Formula	Space group	Case	Functional	Remark	Result
trigonal Pd2SnSe3 (palladium tin selenide)	P-3m1	-	PET-OMat-S (machine-learned potential)	without LO-TO splitting	highest zone-center phonon frequency 226 cm-1
tetragonal intermetallic IrZnGa4	I4/mcm	-	r2SCAN meta-GGA	-	lattice constant a 6.321 Å; lattice constant c 9.864 Å
rhombohedral Mo2AlC (molybdenum aluminum carbide)	R3m	(11-20) face, film 6.0 angstroms in thickness	DFT-LDA	-	work function 4.33 eV
monoclinic strontium tungstate	C2/c	-	DFT-LDA	-	computed widest gap near the Fermi level 4.408 eV; computed gap between filled and empty levels 4.408 eV